{"formula": "Cd3SSe2", "sg": "#164", "case": "As-for-S substitution (As(S)), substituted fraction x = 1/4", "xc": "optB88-vdW", "remark": "doubtful", "density of states within about 0.4 eV of the Fermi level [states/eV per atom]": 0.263}
{"formula": "FeSe", "sg": "P4/nmm", "xc": "vdW-DF-C09", "remark": "doubtful", "density of states within about 0.2 eV of the Fermi level [states/eV per atom]": 0.738, "mean Fermi velocity [10⁵ m/s]": 2.454}